Formula  Symmetry  System  Functional  Net magnetic moment [μB/atom]
Fe₃Al₂ intermetallic  #43  (010) biaxial strain, ε = -1.6%  PBEsol  1.16
NbCoSe2  P-4m2  +3.6% biaxial strain in the (001) plane, other dimensions held  rVV10  0.11